HSE06 gives rutile VO2 in P42/mnm (+2.25% shear strain between [110] and [001]) (remark: doubtful: the cells may be in different spin or electronic states, so their differences needn't come from the stated change) a maximum local spin moment of 0.910 μ_B. PET-MAD-S 1.6 (machine-learned potential) predicts that BeZn5S4Te2 in P3m1 has a B<sub>0</sub> of 65 GPa. PBEsol gives As1 Ga6 N4 P1 in P3m1 (remark: without LO-TO splitting) a highest optical phonon frequency at Γ of 635 1/cm. PET-MAD-S 1.6 (machine-learned potential) gives Ge4 S1 Se2 Te1 in I-4m2 a lowest optical-branch frequency at the BZ center (negative for an imaginary mode) of -155.7 1/cm. mBEEF predicts that Bi2 Cl1 S4 Sc1 in C2/m (at 1.5 GPa) has a reciprocal of the direction-averaged inverse hole effective mass of 0.683 m₀. PBEsol gives F1 O2 Pd1 in C222<sub>1</sub> (on the lattice of NiO2F) a B<sub>0</sub> of 246 GPa. LDA gives Xe in Im-3m an effective mass of electrons of 0.34 m₀. r2SCAN gives Au1 Ba2 O6 Sc1 in Fm-3m (remark: doubtful) a reciprocal of the direction-averaged inverse hole effective mass of 3.021 m₀.